First-principles data

Be1 O3 Zn2 (space group Imm2, No. 44) | r²SCAN | static εr 8.9
Ag1 O7 P2 Sc1 (space group C2, No. 5), evaluated at temperature T = 600 K | r²SCAN | wavenumber below which modes carry 50% of the heat in a polycrystal with 100 nm grains 123 cm⁻¹ | wavenumber below which modes carry 90% of the heat in a polycrystal with 100 nm grains 522 cm⁻¹